First-principles data

Ca2ScWO6 (space group P21/c) was studied in r2SCAN+U, where its m* of holes at 10° from the normal to (001) equals 2.0 m_e, its hole effective mass along the b axis equals 2.9 m_e and its hole effective mass at 10° from the a axis equals 6.8 m_e. Ba2LaFe3O8 (space group P4/mmm) was studied in r2SCAN+U, where its hole effective mass mh* in the (001) plane equals 0.48 m_e. BaAs2 (space group Pc) was studied in r2SCAN+rVV10, where its effective mass of holes at 4° to the c-axis equals 1.0 m_e, its hole effective mass along the b axis equals 1.8 m_e and its hole effective mass at 4° from the normal to the bc plane equals 2.8 m_e. B3N3H3Br3 (space group Pnma) was studied in r2SCAN+rVV10, where its m*h,∥c equals 1.4 m_e, its hole effective mass along the b axis equals 8.6 m_e and its effective hole mass parallel to a equals 11 m_e. Within r2SCAN+rVV10, ordered LuSBr0.5Cl0.5 (space group Pmm2) is found to have a hole effective mass along the b axis of 0.47 m_e, an effective hole mass parallel to a of 0.64 m_e and a m*h,∥c of 26 m_e. Ag3P11 (space group Cm) was studied in r²SCAN, where its effective mass of holes at 12° to the c-axis equals 0.24 m_e, its hole effective mass at 12° from the normal to the bc plane equals 0.51 m_e and its hole effective mass along the b axis equals 0.68 m_e. Within r²SCAN, copper iron diselenide (space group P-42m) is found to have a hole effective mass mh* in the (001) plane of 0.75 m_e and a m*h,∥c of 0.61 m_e. Within r2SCAN+rVV10, C5H6O3 (space group P21/c) is found to have an effective mass of holes at 8° to the c-axis of 4.0 m_e and a hole effective mass along the b axis of 9.4 m_e.